r2SCAN with HSE06 band edges gives Er on Cu's site in CuMg2AlSe4 in I-42m (in the growth that favours it most) an E<sub>f</sub>(q = +2, E<sub>F</sub> = E<sub>VBM</sub>) of -0.12 eV, an E<sub>f</sub>(q = +1, E<sub>F</sub> = E<sub>VBM</sub>) of 1.65 eV, an E<sub>f</sub>(q = 0, E<sub>F</sub> = E<sub>VBM</sub>) of 4.17 eV, an E<sub>f</sub>(q = -1, E<sub>F</sub> = E<sub>VBM</sub>) of 7.11 eV and an E<sub>f</sub>(q = -2, E<sub>F</sub> = E<sub>VBM</sub>) of 9.91 eV.
r2SCAN+U gives a (001) slab of Ca<sub>2</sub>CrHfO<sub>6</sub> in P2<sub>1</sub>/c (outermost layer O, subsurface 2 Ca, from the bulk band edges) an IP of 3.90 eV.
r2SCAN predicts that Ni as a dilute alloying solute in niobium(II) sulfide (NbS) in P-6m2 (remark: it replaces S; with a chemical potential of -2.21 eV for the replaced atom) has an enthalpy of solution from the pure element of -0.85 eV.
r2SCAN gives a (10-10) slab of CaCu5-type NdPt<sub>5</sub> (outermost layer Pt, subsurface 2 Pt and, on the other side, outermost layer NdPt, subsurface Pt) an average surface formation energy of 1.73 J/m2 and an average tensile surface stress (τ<sub>11</sub> + τ<sub>22</sub>)/2 of 0.4 N/m.
r2SCAN with HSE06 band edges predicts that selenium on the aluminum site in Ag<sub>2</sub>Al<sub>2</sub>SeS<sub>3</sub> in C2 has a 0–0 transition energy for electron capture starting from charge state 0 of 1.52 eV, a relaxation energy for electron capture in charge state 0 of 0.43 eV, a ⟨ħω⟩ (e⁻ capture, initial q = 0) of 28 meV, a classical ΔE<sub>b</sub> for nonradiative electron capture at charge 0 of 0.68 eV, a peak photon energy emitted if electron capture by the 0 charge state is radiative of 1.09 eV and a PL FWHM (300 K, electron capture, initial charge 0) of 0.37 eV.
r2SCAN with HSE06 band edges gives a nitrogen atom occupying an oxygen lattice site in BaMgO<sub>2</sub> in Cmcm (4c site (0, 0.69, 0.25)) a no. of unpaired e⁻ (charge +1) of 2, a no. of unpaired e⁻ (charge 0) of 1 and a no. of unpaired e⁻ (charge -1) of 0.00.
r2SCAN gives the V_{S}[0] defect in CuB2S4O16 in P-1 (under S-rich conditions, 2i site with fractional coordinates 0.09, 0.42, 0.75) an energy of formation of 7.28 eV.
r2SCAN predicts that a complex of a chlorine atom occupying an oxygen lattice site and an indium atom occupying a gallium lattice site in beta-gallium sesquioxide has a relative energy of the most stable configuration found at 3.53 Å separation (q = +1, closest pair set to zero) of -0.20 eV, a relative energy of the most stable configuration found at 3.65 Å separation (q = +1, closest pair set to zero) of -0.23 eV and a relative energy of the most stable configuration found at 4.4 Å separation (q = +1, closest pair set to zero) of 0.00 eV.